Task: estimate the r²SCAN+rVV10 result for In2HgTe2 (P21/m, #11).
Answer: density 7.55 g/cm³, energy above competing phases 86 meV/atom, cohesive energy 2.47 eV/atom and states at Fermi level 0.35 per eV per atom

Q: What does r2SCAN give for Ti2TaTl (P4/mmm)?
A: The density is 10.77 g/cm³, the energy above competing phases is 18 meV/atom, the cohesive energy is 4.86 eV/atom and the states at Fermi level is 0.74 per eV per atom.